Simulation summary

C40 MoSi2, -0.8% (10-10) biaxial strain | PET-OMat-S+D3(BJ) (machine-learned potential) | total energy per atom referenced to zero strain: 2.553 meV/atom | average of the two in-plane principal stresses (tension taken as positive): -4.061 GPa